Calculated properties

| compound | space group | functional | result |
|---|---|---|---|
| Pd6InTe2 | P-62m | r2SCAN meta-GGA | mean Bader basin volume (Pd) 17.7 Å³; mean Bader basin volume (In) 15.0 Å³; mean Bader basin volume (Te) 20.4 Å³ |
| (H3O)Na3(UO2)2(SeO3)4·H2O | P-1 | r²SCAN+rVV10 | mean Bader basin volume (Na) 8.6 Å³; mean Bader basin volume (U) 14.4 Å³; mean Bader basin volume (H) 1.6 Å³; mean Bader basin volume (Se) 16.1 Å³; mean Bader basin volume (O) 16.3 Å³ |
| Cs2K3TlF6 | C2/m | r2SCAN meta-GGA | mean Bader basin volume (Cs) 33.4 Å³; mean Bader basin volume (K) 20.0 Å³; mean Bader basin volume (Tl) 29.9 Å³; mean Bader basin volume (F) 17.7 Å³ |
| MnUF6·3H2O | C2/c | r²SCAN+U | mean Bader basin volume (Mn) 10.0 Å³; mean Bader basin volume (U) 15.1 Å³; mean Bader basin volume (O) 17.4 Å³; mean Bader basin volume (H) 1.8 Å³; mean Bader basin volume (F) 14.0 Å³ |